DFT results

* fluorinated wurtzite ZnO(10-10) with 11.9 F per nm², O atom (in C5H7O2; bonded to C, and to Zn of the surface; accepting an H bond from O) of reacted acetylacetone (enol) (split into C5H7O2 (on Zn) and H (on O)), adsorbed at an areal density of 0.75/nm²: PBEsol ΔSCF on r²SCAN+rVV10 geometries (remark: not checked against measurements; the surface is metastable, as it has a lower form; other products may be lower) O 1s binding energy shift relative to O bonded to C in gas-phase acetylacetone 0.61 eV
* pristine GaN (10-10) facet, C atom (bonded to H and 2 C, and to Ga of the surface) of intact adsorbed Pt(MeCp)Me3, adsorbed at an areal density of 1.01/nm²: HSE06 ΔSCF on r²SCAN+rVV10 geometries (remark: its lab check passed, but had no case like this; partly dissociated, with a bond stretched by over 18%; at best metastable, as a reacted form is lower) E_B(C 1s) (adsorbate-free surface E_vac = 0, calibrated to one experimental line) 289.01 eV
* Ni3Si (space group Pm-3m), Zn migration by the vacancy mechanism, on Ni's site, paired with a vacancy of Ni: PBEsol on r²SCAN geometries (remark: not checked against measurements; an upper bound; activation energies built on it missed their lab check) activation energy for migration in three dimensions 1.10 eV, highest saddle-point energy for solute jumps, relative to the most stable solute–vacancy pair 0.65 eV
* non-crystalline Ga-Zn oxide of metal composition Ga:Zn = 1:1, Ga atom (neighbours O at 1.81, 1.81, 1.84 and 1.87 Å; nearest metal Zn at 2.81 Å), melt-quench model no. 8, without defects: LAK ΔSCF on r²SCAN geometries (remark: not checked against measurements; a learned potential made the glass) Ga 2p binding energy relative to the average for gallium in the defect-free film -0.13 eV
* La2O3 (0001) (hexagonal, hydroxylated, 10.0 OH/nm²), reaction OH* + H2O2 → OOH* + H2O (surface group's replacement), 1.20 nm² surface cell: ωB97M-V//r²SCAN+rVV10 (remark: not checked against measurements; a higher saddle may lie on the way; the barrier may be largely the molecule's release from another site; the product isn't quite the equation's) barrier height referenced to the adsorbed state 0.53 eV, TS energy vs. separated reactants -0.67 eV, reverse barrier from the adsorbed products 0.01 eV, energetic span of the reaction path, desorption included (largest rise from any state to a later one) 0.83 eV
* α-cristobalite SiO2(101) with 4.9 single silanols per nm², band of the O-H stretch of hydrogen-bonded OH bonded to Si (one mode per cell) at the reacting site before the step O-HfCl(OH)2* + H2O → O-Hf(OH)3* + HCl (earlier: HfCl4 binds at O-H and loses Cl as HCl, then H2O replaces the grafted group's Cl with OH, releasing HCl (twice)), 1.6 nm² cell: rev-vdW-DF2 d_avg of the bonds involved in the stretching mode 0.993 angstrom
* splitting of adsorbed SiCl4 into adsorbed SiCl3 and one Cl adatom on the Si-terminated (112) face of tetragonal WSi2 precovered with chlorine at an areal density of 4.8 atoms/nm², surface cell area 1.24 nm²: harmonic transition-state theory on rev-vdW-DF2 (remark: this method missed its lab check on clean surfaces' barriers; the surface itself rearranges; the layer rearranges into a higher form than its reference, and a lower one may exist; the barrier may be too high, as the path starts above the reactants' lowest state) log10 of the reverse rate constant in s⁻¹ at 300 °C, per site at unit coverages -2.8
* the reaction 2/11 Co(s) + Zn(C2H5)2(g) → 1/11 Co2Zn11(s) + 3/2 C(s) + 5/2 CH4(g): optB88-vdW//rev-vdW-DF2 (remark: this method missed its lab check, putting depositions too far uphill) reaction energy (electronic) -2.36 eV, Δ_rG at 200 °C, p_i = 1 bar for every gas -3.12 eV, Δ_rG at 300 °C, p_i = 1 bar for every gas -3.26 eV, Δ_rG at 400 °C, p_i = 1 bar for every gas -3.39 eV
* gas-phase dissociative ionization e⁻ + GeH2(NMe2) → GeH2 + NMe2⁺ (rearranged) + 2 e⁻: B2GP-PLYP-D3(BJ)//ωB97X-D3(BJ) (remark: not checked against measurements) minimum energy thermochemically required for the reaction at 0 K 7.92 eV
* CH3CHCHC* → CH2CHCHC* + H* on Rh(100): harmonic transition-state theory on rev-vdW-DF2 (remark: this method missed its lab check on barriers) log10(k_f/s⁻¹) at 200 °C 8.1, log10(k_f/s⁻¹) at 300 °C 8.8, log10(k_f/s⁻¹) at 400 °C 9.3, log10 of the reverse rate constant in s⁻¹ at 300 °C, per site at unit coverages 6.5
* the aqueous cleavage of the Si-C bond of Si(OH)3-CH2F (a cluster model of a low-k film, as made or after a plasma) by water, 3 further explicit waters, in pure water, an alternative to the lowest path found, associative path: LC-ωPBE-D3(BJ)/SMD//B3LYP-D4 (remark: this method missed its lab check) ΔG‡ at 25 °C (maximum rise in G from the reactants or any prior minimum) 189.2 kJ mol⁻¹
* Cl(ads) as an atomic adsorbate on Al-terminated Ni2Al3(10-11): rev-vdW-DF2 shortest adsorbate-to-substrate Cl–Al bond distance 2.42 angstrom